Calculated properties

We ran PBEsol on BaVBiO6 (P312) and found that its VRH shear modulus G is 25.57 GPa, its modulus of elasticity (Hill average) is 69.60 GPa, its stiffness matrix element C11 is 168.6 GPa, its stiffness matrix element C12 is 112.3 GPa and its stiffness matrix element C13 is 46.08 GPa. When ordered CdS0.6Te0.4 (No. 160) is calculated with PET-OMAD-S (machine-learned potential), the VRH shear modulus G is 15.00 GPa, the modulus of elasticity (Hill average) is 40.87 GPa, the stiffness matrix element C11 is 73.00 GPa, the stiffness matrix element C12 is 38.47 GPa, the stiffness matrix element C13 is 34.91 GPa and the stiffness matrix element C33 is 83.13 GPa. We ran SevenNet-0 (machine-learned potential) on Ta2VN3 (Amm2) and found that its VRH shear modulus G is 130.1 GPa, its modulus of elasticity (Hill average) is 343.3 GPa, its VRH Poisson's ratio is 0.320, its longitudinal sound velocity vl (polycrystalline) is 6.373 km/s, its transverse sound velocity vt of the polycrystalline aggregate is 3.281 km/s and its Debye temperature (elastic) is 500.8 K. We ran PET-MAD-S 1.6 (machine-learned potential) on KC2S2 (I4/mmm) and found that its VRH shear modulus G is 8.16 GPa, its modulus of elasticity (Hill average) is 20.27 GPa, its VRH Poisson's ratio is 0.241, its longitudinal sound velocity vl (polycrystalline) is 3.681 km/s, its transverse sound velocity vt of the polycrystalline aggregate is 2.149 km/s and its Debye temperature (elastic) is 246.3 K. We ran SevenNet-0 (machine-learned potential) on Ni2Pt2Cr (No. 12) (remark: not the ground state) and found that its VRH shear modulus G is 49.73 GPa, its modulus of elasticity (Hill average) is 138.9 GPa, its VRH Poisson's ratio is 0.396, its longitudinal sound velocity vl (polycrystalline) is 4.485 km/s, its transverse sound velocity vt of the polycrystalline aggregate is 1.861 km/s and its Debye temperature (elastic) is 267.0 K. When V6CN2 (No. 162) is calculated with SevenNet-0 (machine-learned potential), the VRH shear modulus G is 71.84 GPa, the modulus of elasticity (Hill average) is 199.2 GPa, the stiffness matrix element C11 is 381.6 GPa, the stiffness matrix element C12 is 251.8 GPa, the stiffness matrix element C13 is 251.7 GPa and the stiffness matrix element C33 is 362.7 GPa. We ran MACE-MPA-0 (machine-learned potential) on Pb2Hf (No. 63) and found that its VRH shear modulus G is 25.56 GPa, its modulus of elasticity (Hill average) is 67.99 GPa, its VRH Poisson's ratio is 0.330, its longitudinal sound velocity vl (polycrystalline) is 2.784 km/s, its transverse sound velocity vt of the polycrystalline aggregate is 1.402 km/s and its Debye temperature (elastic) is 159.6 K. We ran MACE-MPA-0 (machine-learned potential) on Pb4HgS3Se2 (I4mm) and found that its VRH shear modulus G is 17.94 GPa, its modulus of elasticity (Hill average) is 46.80 GPa, its stiffness matrix element C11 is 80.65 GPa, its stiffness matrix element C12 is 46.17 GPa, its stiffness matrix element C13 is 19.29 GPa and its stiffness matrix element C33 is 50.03 GPa. We ran PET-OMat-S (machine-learned potential) on VCu2LiS4 (No. 111) and found that its VRH shear modulus G is 10.69 GPa, its modulus of elasticity (Hill average) is 28.21 GPa, its stiffness matrix element C11 is 84.68 GPa, its stiffness matrix element C12 is 11.30 GPa, its stiffness matrix element C13 is 5.58 GPa and its stiffness matrix element C33 is 37.69 GPa. We ran MACE-MPA-0 (machine-learned potential) on SnAl4O8 (No. 12) and found that its VRH shear modulus G is 83.29 GPa, its modulus of elasticity (Hill average) is 213.1 GPa, its VRH Poisson's ratio is 0.279, its longitudinal sound velocity vl (polycrystalline) is 8.088 km/s, its transverse sound velocity vt of the polycrystalline aggregate is 4.477 km/s and its Debye temperature (elastic) is 669.7 K. When La2EuO4I (No. 123) is calculated with MACE-MPA-0 (machine-learned potential), the VRH shear modulus G is 25.68 GPa, the modulus of elasticity (Hill average) is 67.47 GPa, the stiffness matrix element C11 is 134.9 GPa, the stiffness matrix element C12 is 48.40 GPa, the stiffness matrix element C13 is 26.23 GPa and the stiffness matrix element C33 is 89.66 GPa. We ran PET-OMat-S (machine-learned potential) on NbHf3CN3 (No. 107) and found that its VRH shear modulus G is 147.9 GPa, its modulus of elasticity (Hill average) is 370.6 GPa, its stiffness matrix element C11 is 537.5 GPa, its stiffness matrix element C12 is 118.5 GPa, its stiffness matrix element C13 is 115.1 GPa and its stiffness matrix element C33 is 477.9 GPa. When Cu6Ag2PtIr (No. 6) is calculated with PET-OMat-S (machine-learned potential), the VRH shear modulus G is 52.79 GPa, the modulus of elasticity (Hill average) is 141.6 GPa, the maximum zone-centre phonon frequency ω_max of the modelled cell is 238.2 cm^-1, the energy of mixing ΔE_mix (reference states: PtAgCu3 and IrAgCu3, both in space group R3m) is 11.09 meV per atom, the VRH Poisson's ratio is 0.341 and the longitudinal sound velocity vl (polycrystalline) is 4.302 km/s. We ran PET-OMAD-S (machine-learned potential) on GaHgS2 (No. 140) and found that its VRH shear modulus G is 21.26 GPa, its modulus of elasticity (Hill average) is 54.60 GPa, its stiffness matrix element C11 is 74.88 GPa, its stiffness matrix element C12 is 38.39 GPa, its stiffness matrix element C13 is 12.10 GPa and its stiffness matrix element C33 is 105.0 GPa. When Cd3In2GaBi3S3 (Cm) is calculated with MACE-MPA-0 (machine-learned potential), the VRH shear modulus G is 12.02 GPa, the modulus of elasticity (Hill average) is 32.87 GPa, the VRH Poisson's ratio is 0.368, the longitudinal sound velocity vl (polycrystalline) is 3.102 km/s, the transverse sound velocity vt of the polycrystalline aggregate is 1.418 km/s and the Debye temperature (elastic) is 150.7 K. When Al2WHf3 (No. 164) is calculated with MACE-MPA-0 (machine-learned potential), the VRH shear modulus G is 74.67 GPa, the modulus of elasticity (Hill average) is 193.9 GPa, the stiffness matrix element C11 is 275.3 GPa, the stiffness matrix element C12 is 114.0 GPa, the stiffness matrix element C13 is 92.40 GPa and the stiffness matrix element C33 is 294.7 GPa. When CoCuPt8 (Cmmm) is calculated with EAM (force field), the VRH shear modulus G is 67.67 GPa, the modulus of elasticity (Hill average) is 186.6 GPa, the maximum zone-centre phonon frequency ω_max of the modelled cell is 226.2 cm^-1, the energy of mixing ΔE_mix (reference states: CoPt4 and CuPt4, both in space group I4/mmm) is 0.185 meV per atom, the VRH Poisson's ratio is 0.379 and the longitudinal sound velocity vl (polycrystalline) is 4.191 km/s. When Li4BaBi2 (R-3m) is calculated with PET-OMAD-S (machine-learned potential), the VRH shear modulus G is 20.00 GPa, the modulus of elasticity (Hill average) is 48.19 GPa, the stiffness matrix element C11 is 61.42 GPa, the stiffness matrix element C12 is 12.61 GPa, the stiffness matrix element C13 is 9.98 GPa and the stiffness matrix element C33 is 56.87 GPa. When ordered Mg0.25Hg0.75S (No. 156) is calculated with LDA, the VRH shear modulus G is 16.21 GPa, the modulus of elasticity (Hill average) is 44.89 GPa, the stiffness matrix element C11 is 88.58 GPa, the stiffness matrix element C12 is 57.95 GPa, the stiffness matrix element C13 is 48.70 GPa and the stiffness matrix element C33 is 97.42 GPa. We ran MACE-MPA-0 (machine-learned potential) on Mg6GeO8 (No. 225) and found that its VRH shear modulus G is 94.77 GPa, its modulus of elasticity (Hill average) is 229.3 GPa, its stiffness matrix element C11 is 228.1 GPa, its stiffness matrix element C12 is 83.54 GPa, its stiffness matrix element C44 is 113.6 GPa and its VRH Poisson's ratio is 0.210. We ran HSE06+D3(BJ) on VMoS2Se2 (No. 156) and found that its VRH shear modulus G is 46.71 GPa, its modulus of elasticity (Hill average) is 113.6 GPa, its stiffness matrix element C11 is 212.7 GPa, its stiffness matrix element C12 is 56.75 GPa, its stiffness matrix element C13 is 14.25 GPa and its stiffness matrix element C33 is 82.35 GPa. When IrCo3La4Ge4 (No. 121) is calculated with PET-OMat-S (machine-learned potential), the VRH shear modulus G is 24.58 GPa, the modulus of elasticity (Hill average) is 62.97 GPa, the maximum zone-centre phonon frequency ω_max of the modelled cell is 235.2 cm^-1, the energy of mixing ΔE_mix (reference states: LaCoGe and LaIrGe, both in space group P4/nmm) is 7.785 meV per atom, the VRH Poisson's ratio is 0.281 and the longitudinal sound velocity vl (polycrystalline) is 3.201 km/s. We ran MACE-MPA-0 (machine-learned potential) on SnKAs (No. 160) and found that its VRH shear modulus G is 15.85 GPa, its modulus of elasticity (Hill average) is 39.46 GPa, its stiffness matrix element C11 is 51.96 GPa, its stiffness matrix element C12 is 15.20 GPa, its stiffness matrix element C13 is 12.80 GPa and its stiffness matrix element C33 is 46.74 GPa. We ran PBEsol on In2AlGaTe4 (P1) and found that its VRH shear modulus G is 13.89 GPa, its modulus of elasticity (Hill average) is 34.58 GPa, its VRH Poisson's ratio is 0.245, its longitudinal sound velocity vl (polycrystalline) is 2.643 km/s, its transverse sound velocity vt of the polycrystalline aggregate is 1.536 km/s and its Debye temperature (elastic) is 164.2 K. When Pd2TiLa (No. 123) is calculated with MACE-MPA-0 (machine-learned potential), the VRH shear modulus G is 30.94 GPa, the modulus of elasticity (Hill average) is 83.01 GPa, the stiffness matrix element C11 is 117.5 GPa, the stiffness matrix element C12 is 73.55 GPa, the stiffness matrix element C13 is 69.41 GPa and the stiffness matrix element C33 is 126.8 GPa. We ran PBEsol on Pb3CaF8 (No. 221) and found that its VRH shear modulus G is 27.21 GPa, its modulus of elasticity (Hill average) is 73.09 GPa, its maximum zone-centre phonon frequency ω_max of the modelled cell is 345.6 cm^-1, its energy of mixing ΔE_mix (reference states: CaF2 and PbF2, both in space group Fm-3m) is 12.54 meV per atom, its VRH Poisson's ratio is 0.343 and its longitudinal sound velocity vl (polycrystalline) is 4.040 km/s. When In6Te5S (Cm) is calculated with rVV10, the VRH shear modulus G is 11.36 GPa, the modulus of elasticity (Hill average) is 29.31 GPa, the maximum zone-centre phonon frequency ω_max of the modelled cell is 238.4 cm^-1, the energy of mixing ΔE_mix (reference states: InTe and InS, both in space group R-3m) is 10.30 meV per atom and the VRH Poisson's ratio is 0.291. When Ca4As2HI (No. 166) is calculated with PET-OMat-S (machine-learned potential), the VRH shear modulus G is 14.73 GPa, the modulus of elasticity (Hill average) is 37.74 GPa, the stiffness matrix element C11 is 59.66 GPa, the stiffness matrix element C12 is 25.62 GPa, the stiffness matrix element C13 is 22.40 GPa and the stiffness matrix element C33 is 26.22 GPa. We ran PET-OMat-S+D3(BJ) (machine-learned potential) on Al2InP2As (No. 44) and found that its VRH shear modulus G is 38.17 GPa, its modulus of elasticity (Hill average) is 97.88 GPa, its VRH Poisson's ratio is 0.282, its empirical Vickers hardness estimate is 5.764 GPa, its longitudinal sound velocity vl (polycrystalline) is 5.798 km/s and its transverse sound velocity vt of the polycrystalline aggregate is 3.195 km/s. We ran SevenNet-0 (machine-learned potential) on CuNbTi2 (No. 225) and found that its VRH shear modulus G is 9.87 GPa, its modulus of elasticity (Hill average) is 28.89 GPa, its stiffness matrix element C11 is 142.7 GPa, its stiffness matrix element C12 is 128.1 GPa, its stiffness matrix element C44 is 12.10 GPa and its VRH Poisson's ratio is 0.464. When SnSi3CGe3 (No. 6) is calculated with SevenNet-0 (machine-learned potential), the VRH shear modulus G is 23.84 GPa, the modulus of elasticity (Hill average) is 63.28 GPa, the maximum zone-centre phonon frequency ω_max of the modelled cell is 619.6 cm^-1, the VRH Poisson's ratio is 0.327, the empirical Vickers hardness estimate is 3.600 GPa and the longitudinal sound velocity vl (polycrystalline) is 4.595 km/s. We ran PET-OMAD-S (machine-learned potential) on RhPtIrAl3 (P4mm) and found that its VRH shear modulus G is 74.68 GPa, its modulus of elasticity (Hill average) is 199.2 GPa, its stiffness matrix element C11 is 307.0 GPa, its stiffness matrix element C12 is 135.3 GPa, its stiffness matrix element C13 is 176.3 GPa and its stiffness matrix element C33 is 217.8 GPa.